Computed values

r2SCAN ΔSCF on r2SCAN+rVV10 geometries predicts that a surface N atom (bonded to 3 Si, and to Zn of the adsorbate; 1.7 Å below the adsorbate-free surface's top heavy atom) beside reacted ZnEt2 (split into C2H5Zn (on N and Si) and C2H5 (on Si)) on pristine (0001) facet of β-phase Si$_3$N$_4$ (0.67 nm⁻² coverage) (remark: its lab check passed, but had no case like this; the surface is metastable, as it has a lower form; other products may be lower) has a core-level N 1s binding energy (from the vacuum level of the adsorbate-free surface, calibrated to one measured line) of 402.76 eV, a core-level N 1s binding-energy shift (relative to the substrate's own line) of 0.12 eV, an initial-state part of the N 1s shift (relative to the substrate's own line) of 0.25 eV and a final-state (screening) part of the N 1s shift (relative to the substrate's own line) of -0.13 eV.

HSE06 ΔSCF on r2SCAN+rVV10 geometries gives an N atom (in a molecule with no bond to the surface; bonded to H, C and N; donating an H bond to O) of intact adsorbed 1,2,4-triazole on CH$_3$-terminated amorphous SiO$_2$ (4.1 Si-CH$_3$ nm⁻²) (0.69 nm⁻² coverage) (remark: its lab check passed, but had no case like this; one small patch, and a learned potential made the glass) a core-level N 1s binding energy (from the vacuum level of the adsorbate-free surface, calibrated to one measured line) of 405.77 eV.